compound & symmetry & case & functional & magnetization M [μB/atom] \\
\hline
tetragonal Ti$_2$AuAg$_3$ & P4mm & - & r2SCAN & 0.22 \\
Heusler MnPd$_2$In & - & +1.5% (001) biaxial strain & WC & 1.06 \\
orthorhombic Ta$_3$Os$_2$RuFe$_3$Zn$_3$ & Imm2 & - & PBEsol & 0.18 \\
CrSbF6 & R-3 & +4.5% shear strain between [1-100] and [0001] & DD-r²SCANH & 0.38 \\